Calculated properties

Σ3(110) twist grain boundary in Cu with S substituted at the loose site / r2SCAN (on a learned potential's structure, mesh ang: 32) / segregation energy per defect: -0.584 eV
a (10-13) grain boundary in Ru with S for its tight atom / PET-MAD (a learned potential) / segregation energy per defect: -0.23 eV / grain boundary excess energy: 0.457 J m-2 / excess volume per unit area: 0.655 Å
Σ5(210) Rh GB co-doped with S (interstitial position 1) and Si (compact substitutional position) / DFT (r2SCAN) / segregation energy per defect: -1.15 eV / grain boundary excess energy: -0.812 J m-2 / excess volume per unit area: 1.62 Å
Cu Σ11(113) GB + C_i (site 1) + C_i (site 2) in a ×3 cell / PET-MAD (a learned potential) / segregation energy per defect: -0.15 eV / grain boundary excess energy: 0.192 J m-2 / excess volume per unit area: 0.402 Å
Σ17(223) iridium grain boundary with hydrogen in interstice 2 and phosphorus replacing the host atom at the compact site / PET-MAD (a learned potential) / segregation energy per defect: -0.502 eV / grain boundary excess energy: 0.658 J m-2 / excess volume per unit area: 0.651 Å
Σ17(530) W grain boundary doped interstitially with B at position 1 / PET-MAD (a learned potential) / segregation energy per defect: -3.40 eV / grain boundary excess energy: 0.6 J m-2 / excess volume per unit area: 0.412 Å
(101̄1) grain boundary in Ru with O substituted at the large-volume site / PET-MAD (a learned potential) / segregation energy per defect: -0.395 eV / grain boundary excess energy: -0.0812 J m-2 / excess volume per unit area: 0.991 Å
Σ13(320) Mo grain boundary with S at interstitial site 1, a vacancy at the spacious site and substitutional S at the tight site / DFT (r2SCAN) / segregation energy per defect: -2.54 eV / grain boundary excess energy: -0.0848 J m-2 / excess volume per unit area: 1.08 Å / specific GB resistivity γ: 1.297 fΩ m²